{"compound": "intermetallic Ni2Cu", "space_group": "Immm", "method": "r2SCAN meta-GGA", "net spin moment [μ_B/atom]": 0.42}
{"compound": "Mn5Fe5Si6 (manganese iron silicide)", "space_group": "Amm2", "method": "r2SCAN meta-GGA", "largest local moment [Bohr magnetons]": 3.23, "saturation magnetisation μ_0M_s [T]": 1.48, "abs((N_↑ − N_↓)/(N_↑ + N_↓)) at EF [%]": 45, "energy advantage of parallel spin alignment over the best alternative arrangement [meV per magnetic atom]": 20}
{"compound": "Mn2Ti3N5 (manganese titanium nitride)", "space_group": "R-3m", "method": "r2SCAN+U", "largest local moment [Bohr magnetons]": 4.11, "saturation magnetisation μ_0M_s [T]": 0.00, "abs((N_↑ − N_↓)/(N_↑ + N_↓)) at EF [%]": 0.00, "energy advantage of parallel spin alignment over the best alternative arrangement [meV per magnetic atom]": -65}
{"compound": "intermetallic Mn2PdPt", "space_group": "Cmmm", "method": "r2SCAN meta-GGA", "B0 [GPa]": 163}
{"compound": "(11-20)-oriented AlGaMn6Nb2Hf2 surface", "space_group": "P-3m1", "method": "r2SCAN meta-GGA", "work function Φ [eV]": 3.95}
{"compound": "TcSi3", "space_group": "C2/c", "method": "r2SCAN meta-GGA", "volume per atom [Å3/atom]": 14.4}
{"compound": "Zr3MoN5 (zirconium molybdenum nitride)", "space_group": "P63/mcm", "method": "r2SCAN meta-GGA", "remark": "the magnetic order is undecided", "largest local moment [Bohr magnetons]": 0.32, "saturation magnetisation μ_0M_s [T]": 0.00, "abs((N_↑ − N_↓)/(N_↑ + N_↓)) at EF [%]": 0.00, "energy advantage of parallel spin alignment over the best alternative arrangement [meV per magnetic atom]": -3}
{"compound": "(121)-oriented NbTiMg2O5N surface", "space_group": "P1", "method": "r2SCAN meta-GGA", "surface energy per unit area [J m-2]": 1.33}
{"compound": "TlYbZnCl7", "space_group": "Cm", "method": "r2SCAN meta-GGA", "heat of formation [eV per atom]": -1.54}
{"compound": "ZnGaAlSe4 (zinc gallium aluminum selenide)", "space_group": "I-4", "method": "r2SCAN+rVV10", "heat of formation [eV per atom]": -0.87}
{"compound": "intermetallic TiMo4Ga2", "space_group": "Pm", "method": "r2SCAN meta-GGA", "volume per atom [Å3/atom]": 15.1}
{"compound": "Fe6SiB", "space_group": "P21/m", "system": "double counting: fixed, bands: r2scan, kelvin: 600", "method": "r2SCAN+DMFT at 600 K with a fixed double counting, paramagnetic", "calculated paramagnetic-phase band gap from dynamical mean-field theory [eV]": 0.0, "largest persistent on-site moment along one axis in the paramagnetic DMFT solution [Bohr magnetons]": 1.60, "largest instantaneous local magnetic moment along one axis from DMFT [Bohr magnetons]": 2.25}